Simulation summary

* interstitial H at the Σ3 (111)[1-10] symmetric tilt grain boundary in diamond-cubic Si, most stable site, charge 0, one solute atom per 1.16 nm²: r²SCAN shortest H-Si distance from the solute 1.59 Å, Hirshfeld-partitioned magnetic moment of solute H 0.00 μ_B, Voronoi cell volume of the H solute 18.4 Å^3